When In2SeS (R3m) is calculated with r2SCAN+rVV10, the hole mass (in the ab plane) is 1.9 m_e and the hole mass (along c) is 0.13 m_e.